DFT results

With SevenNet-0+D3(BJ) (machine-learned potential), we obtain for hexagonal ZnTe (#181) (-2.4% biaxial strain in the (11-20) plane) a strain energy per atom of 6.750 meV atom⁻¹ and an average in-plane stress (tensile positive) of -1.806 GPa.

Calculations on orthorhombic W2Cr3Mo (#38) with r²SCAN yield an atomic volume of 13.7 Å³ per atom.